DFT results

| compound | symmetry | case | theory | remark | result |
|---|---|---|---|---|---|
| SnMgK$_2$Te$_4$ | I$\bar{4}$2m | at 300 K | r²SCAN+rVV10 | - | median phonon MFP for thermal transport 21 nm; median group velocity of heat-carrying phonons 1.6 km s⁻¹; median phonon lifetime (heat-carrying modes) 12 ps |
| PtGeSe | Pca2$_1$ | at 300 K | r²SCAN | - | third-order force as a percentage of the second-order force for classical thermal displacements 13; four-phonon share of heat-carrying phonon scattering in per cent 2; 100 × κ$_C$/(κ$_P$ + κ$_C$) 0.00 |
| ZnNbF6 | C2/m | - | r²SCAN | has imaginary modes; without LO-TO splitting | ω$_{max}$(Γ) 653 1/cm |
| BeO$_2$H$_2$ | P2$_1$2$_1$2$_1$ | - | r²SCAN | - | frequency of the strongest Raman-active phonon 3489 1/cm; percent area of the most intense Raman band 53; differential Raman cross section per unit volume of the strongest line 110 ×10⁻⁹ per cm per sr; sum of the scattering efficiencies of all Raman lines 210 ×10⁻⁹ per cm per sr; average high-frequency dielectric constant ε$_∞$ 2.41 |